rhombohedral MoNiAl₁₀ in R-3 was studied in DFT-LDA, where its density of electronic states g(E) within roughly 0.4 eV on either side of the Fermi level equals 0.501 states/eV per atom. Within DFT (r2SCAN), a neutral missing Sb atom (VSb) in tetragonal GaGe₂Sb in I-42d (32-atom cell) is found to have a density of electronic states g(E) within roughly 0.4 eV on either side of the Fermi level of 0.184 states/eV per atom.